Calculated properties

OFR2 gives Ru substituting for Ir (Ru_Ir) (8-fold site) in tetragonal Ir2PtNiAl4 in P4mm, #99 (substituted fraction x = 1/8) (remark: doubtful: it includes the strain energy of another functional's geometry) a substitution energy of 0.2 eV.
HSE06 hybrid DFT gives neutral antisite Ba on the Zn sublattice (Ba_Zn) in rhombohedral BaZnCr2O8 in R-3, #148 (cell size N_atoms = 48) a calculated widest gap near the Fermi level of 4.129 eV and a calculated gap between filled and empty levels of 4.129 eV.
GGA-PBEsol gives a neutral Co-on-Al antisite in Hf3RhCoCuAl3 in P-6 (27-atom cell, from the pure elements) a defect formation energy of 1.2 eV.
r2SCAN meta-GGA gives the (110) surface of TiW3 in Fm-3m (8.9 Å film) a density of states within about 0.2 eV of the Fermi level of 0.877 states/eV per atom.
r2SCAN+rVV10 predicts that W substituting for Cr (W_Cr) in tetragonal CrPt2Ni in P4/mmm, #123 (with 12.5% tungsten) has a density of states within about 0.4 eV of the Fermi level of 0.889 states/eV per atom, a spin polarisation near the Fermi level of 26.80 %, a net spin moment of the cell of 27.3 μB and a largest spin moment on one atom of 3.147 μB.
r2SCAN meta-GGA predicts that Sc substituting for Ti (Sc_Ti) (7-fold site) in tetragonal Ti5Se4 in I4/m, #87 (substituted fraction x = 1/15) has a substitution energy of -0.4 eV.
DFT-LDA predicts that Sb substituting for Sn (Sb_Sn) (site 3 of 3) in trigonal TiSn3S6Se2 in P3m1, #156 (substituted fraction x = 1/12) (remark: doubtful: the moment doesn't fit the electron count, so bands are partly filled on this k-mesh) has a net spin moment of the cell of 0.744 μB and a largest spin moment on one atom of 0.092 μB.
GGA-PBEsol gives monoclinic Ca4MgNbO6 in C2/m, #12 an energy of formation of -2.6 eV per atom.
r2SCAN+D3(BJ)-ATM predicts that Bi substituting for As (Bi_As) (site 1 of 2) in monoclinic RuAsSe in P21, #4 (substituted fraction x = 1/12) (remark: doubtful: it includes the strain energy of another functional's geometry) has a substitution energy of 1.5 eV.
r2SCAN meta-GGA predicts that Cl substituting for S in CdZn2STe2 in Imm2 (1 in 5) (remark: doubtful: the cells may differ in a second way, such as a distortion that only some of them made, so their differences needn't come from the stated change) has a mean distance from the doped site to its 4 nearest neighbours of 2.871 Å.
SevenNet-l3i5 (machine-learned potential) gives TbZn3 in Pnma an energy of formation of -0.4 eV per atom.
r2SCAN+rVV10 gives the (100) surface of CaZn2GaAl in Imm2 (8.1 Å film) (remark: doubtful) a density of states within about 0.2 eV of the Fermi level of 0.359 states/eV per atom.
r2SCAN meta-GGA predicts that the (110) surface of ZrIr2Zn in Fm-3m (8.9 Å film) has a work function of 4.4 eV.
rev-vdW-DF2 predicts that the (11-20) surface of TaNbCN in P3m1 (7.4 Å film) (remark: doubtful: it includes the strain energy of another functional's geometry) has a surface energy of 3.1 J/m².
HSE12s gives the (110) surface of TaMoN in P4/nmm (10.8 Å film) a work function of 3.8 eV.
r2SCAN+D3(BJ) predicts that Cl substituting for S (Cl_S) (site 2 of 7) in trigonal TiSn3S7Te in P3m1, #156 (substituted fraction x = 1/21) has a substitution energy of -0.1 eV.
HSE06 hybrid DFT predicts that Hg substituting for Zn (Hg_Zn) in trigonal Ba3Au2Zn2P4 in P-3m1, #164 (substituted fraction x = 1/8) has a density of states within about 0.4 eV of the Fermi level of 0.097 states/eV per atom.
MACE-MPA-0 (machine-learned potential) gives Y substituting for Zr (site 1 of 2) in HfZr4Co5 in P4/mmm (1 in 16) a substitution energy of 0.4 eV.
GW (G0W0@r2SCAN) gives orthorhombic MgCd2SnO4 in Amm2, #38 (remark: doubtful: a label or description may not fit the structure that was computed) a calculated widest gap near the Fermi level of 1.345 eV.
r2SCAN meta-GGA gives Mg2RhCoSb2 in Ibam a density of states within about 0.4 eV of the Fermi level of 0.450 states/eV per atom, a spin polarisation near the Fermi level of 4.54 % and a largest spin moment on one atom of 1.232 μB.
DFT-LDA gives monoclinic CaZr5N6 in C2/m, #12 a density of states within about 0.4 eV of the Fermi level of 0.271 states/eV per atom.
r2SCAN+SOC predicts that hexagonal SrAuP (11-20) in P-6m2, #187 (film thickness 8.6 Å) has an electron affinity of 3.1 eV.
HSE06 hybrid DFT predicts that Ba3Ga2Ge2 in Immm (remark: doubtful: it includes the strain energy of another functional's geometry) has an energy of formation of -0.6 eV per atom.
DFT-LDA gives hcp Al in P63/mmc, #194 a density of states within about 0.4 eV of the Fermi level of 0.440 states/eV per atom.
r2SCAN+D3(BJ)-ATM gives rhombohedral KScTl2I6 in R3, #146 a calculated widest gap near the Fermi level of 2.613 eV and a calculated gap between filled and empty levels of 2.613 eV.
BEEF-vdW gives orthorhombic Pd14CuBi in Amm2, #38 a density of states within about 0.4 eV of the Fermi level of 1.359 states/eV per atom.
SOGGA gives the (100) surface of Na3AuO2 in P42/mnm (9.7 Å film) an ionization potential of 3.4 eV.
r2SCAN meta-GGA predicts that rhombohedral FeCo3Si4 in R3, #146 has a density of states within about 0.4 eV of the Fermi level of 0.426 states/eV per atom, a spin polarisation near the Fermi level of -44.33 % and a largest spin moment on one atom of 0.825 μB.
vdW-DF2 gives a slab model of the (100) surface of Ta4Mo (approx. thickness: 11 Å, orientation: {210} (parent cubic basis), substitution: Nb for outermost Ta) a work function of 4.2 eV.
GGA-PBEsol predicts that monoclinic SbAlTe3 (010) in P21/m, #11 (film thickness 4.0 Å) has an electron affinity of 3.8 eV.
GGA-PBEsol predicts that a neutral Zn vacancy in Sr2Rh3Zn in R-3m (24-atom cell, from the pure elements) has a defect formation energy of 2.3 eV.
r2SCAN meta-GGA gives S substituting for O in antiperovskite Ba3SnO in Pm-3m (1 in 8) a calculated gap between filled and empty levels of 0.000 eV.